Calculated properties

r2SCAN on r2SCAN+rVV10 geometries predicts that an F atom (in CF2; bonded to C; one of 2 alike) of reacted CF2 (turned into CF3 (with F from the slab, on Si)) on F-covered α-cristobalite SiO₂(101) (F coverage = 4.9 nm⁻²) (coverage 0.61 per nm²) (remark: other products may be lower) has a Q_Bader of F (ground state) of -0.66 e, a Bader charge of F with the core hole (hole charge included) of 0.07 e and a Bader electrons gained by the adsorbate upon core-hole creation (overestimates the charge transfer) of 0.22. r2SCAN on r2SCAN+rVV10 geometries gives an F atom (in F4W; bonded to W, and to Zr of the surface; F-W 2.18 Å, F-surface Zr 2.10 Å) of the adsorbed product of the step WF5* → WF4* + F* (earlier: WF6 dissociates at its bond to F) on clean monoclinic ZrO₂(1̄11) surface (coverage 0.75 per nm²) (remark: the product may have lower forms) a Q_Bader of F (ground state) of -0.75 e, a Bader charge of F with the core hole (hole charge included) of -0.01 e and a Bader electrons gained by the adsorbate upon core-hole creation (overestimates the charge transfer) of 0.31. DFT (r2SCAN) gives a F atom occupying an O lattice site adjacent to a Mg atom occupying a Ga lattice site in beta-Ga₂O₃ (charge 0, on the O site with 3 Ga at 1.84 to 1.94 Å and the Ga site with 6 O at 1.94 to 2.07 Å, atom: F with 2 Ga at 1.91 to 2.17 Å and 1 Mg at 2.11 Å, part of the defect) a QTAIM atomic charge of F in the ground state of -0.81 e. DFT (r2SCAN) predicts that an additional F atom in a-Ta₃₆Si₁₄N₅₀ (in one cell, at the most stable site, with nearby atoms Ta 2.14, Ta 2.21, N 2.57 Å away) (remark: a most stable site has a host atom moved to another place, and a lower one may have been missed; a learned potential made the glass) has a net Bader charge of the fluorine atom of -0.79 e, an approximate partial volume of F of 11.2 Å^3 and a greatest distance moved by a host atom (one of the nitrogen atoms) of 2.53 Å. r2SCAN on r2SCAN+rVV10 geometries predicts that an F atom (bonded to Hf, and to Co of the surface; one of 2 alike) of intact adsorbed HfF4 on adsorbate-free Co(0001) (coverage 1.19 per nm²) has a Q_Bader of F (ground state) of -0.74 e, a Bader charge of F with the core hole (hole charge included) of -0.04 e and a Bader electrons gained by the adsorbate upon core-hole creation (overestimates the charge transfer) of 0.42. DFT (r2SCAN) gives Ge on Si's site next to interstitial F in 4H-SiC (P63mc) (4H polytype, charge -1, on the Si site with 4 C at 1.88 to 1.89 Å, atom: F with 3 Si at 1.87 Å and 6 C at 2.27 to 2.30 Å, part of the defect) a QTAIM atomic charge of F in the ground state of -0.98 e. DFT (r2SCAN) predicts that F off-centre on a vacant Ni site in NiAl (Pm3̄m, cubic) (CsCl type structure, 108-site supercell) has a F Bader charge of -1.01 e, a shortest fluorine-aluminum distance of 1.92 Å, a F off-site displacement of 0.74 Å, a CN(F) of 2, an Ω_rel of 3.1 Å^3 and a minimum principal value of the elastic dipole tensor Pij of 1.2 eV. r2SCAN on r2SCAN+rVV10 geometries predicts that an F atom (bonded to Ta) of intact adsorbed TaF5 on clean (100)-oriented TiN surface (coverage 0.86 per nm²) has a Q_Bader of F (ground state) of -0.66 e, a Bader charge of F with the core hole (hole charge included) of 0.02 e and a Bader electrons gained by the adsorbate upon core-hole creation (overestimates the charge transfer) of 0.81. r2SCAN on r2SCAN+rVV10 geometries predicts that a surface F atom (bonded to Al, and to Ti of the adsorbate; 0.2 Å below the adsorbate-free surface's top heavy atom; one of 2 alike) beside intact adsorbed TiCl4 on AlN(0001) with a 3:4 ratio of adsorbed F to top-layer Al (coverage 1.00 per nm²) (remark: the slab has an unscreened polarization field; a bond of the surface opens) has a Q_Bader of F (ground state) of -0.82 e and a Bader charge of F with the core hole (hole charge included) of -0.05 e. r2SCAN on r2SCAN+rVV10 geometries predicts that a surface F atom (bonded to 2 Hf; 0.2 Å below the adsorbate-free surface's top heavy atom) beside intact adsorbed ZrCp(NMe2)3 on fluorinated monoclinic HfO2(-111), with 18.3 F per nm² (coverage 0.76 per nm²) (remark: the surface is metastable, as it has a lower form; partly dissociated, with a bond stretched by over 18%; a bond of the surface opens) has a Q_Bader of F (ground state) of -0.75 e and a Bader charge of F with the core hole (hole charge included) of -0.01 e. r2SCAN on r2SCAN+rVV10 geometries predicts that an F atom (bonded to Si of the surface) of reacted hexafluorobutadiene (split into C4F5 (on Si) and F (on Si)) on Si(100)-(2×1), with one F on each dimer atom (coverage 0.85 per nm²) (remark: other products may be lower) has a Q_Bader of F (ground state) of -0.85 e, a Bader charge of F with the core hole (hole charge included) of -0.05 e and a Bader electrons gained by the adsorbate upon core-hole creation (overestimates the charge transfer) of 0.18. DFT (r2SCAN) predicts that an additional F atom in a-Ru₈₀P₂₀ (in one cell, at the most stable site, with nearby atoms Ru 2.06, Ru 2.11, Ru 2.51, Ru 2.61 Å away) (remark: a learned potential made the glass) has a net Bader charge of the fluorine atom of -0.73 e, an approximate partial volume of F of 11.1 Å^3 and a greatest distance moved by a host atom (one of the phosphorus atoms) of 1.29 Å. DFT (r2SCAN) gives a F interstitial in ZrSi₂ (Cmcm, orthorhombic) (most stable site, F next to 1 Si and 1 Zr) a F Bader charge of -0.96 e and a V_Bader(F) of 9.4 Å^3. r2SCAN on r2SCAN+rVV10 geometries predicts that an F atom (in F5W; bonded to W; F-W 1.90 Å; one of 2 alike) of the adsorbed product of the step O-H* + WF6 → O-WF5* + HF on hydroxylated hexagonal La₂O₃(0001) (10.0 OH/nm²) (coverage 0.83 per nm²) (remark: one of several forms of this termination; the surface is metastable, as it has a lower form; the product may have lower forms; a little less sure, as it converged slowly) has a Bader charge of F with the core hole (hole charge included) of 0.04 e and a Bader electrons gained by the adsorbate upon core-hole creation (overestimates the charge transfer) of 0.33. DFT (r2SCAN) predicts that a F atom occupying an O lattice site adjacent to a vacancy on the Ti sublattice in rutile TiO₂ (P4₂/mnm, tetragonal) (charge -3, atom: F with 2 Ti at 1.95 to 2.02 Å, part of the defect) has a QTAIM atomic charge of F in the ground state of -0.73 e. r2SCAN on r2SCAN+rVV10 geometries gives an F atom (bonded to W; F-W 1.84 Å; one of 2 alike) of intact adsorbed WF6 on clean (101̄0)-oriented GaN surface (coverage 1.01 per nm²) (remark: partly dissociated, with a bond stretched by over 18%) a Q_Bader of F (ground state) of -0.57 e and an initial-state ΔBE(F 1s) range across like atoms (max − min) of 0.16 eV.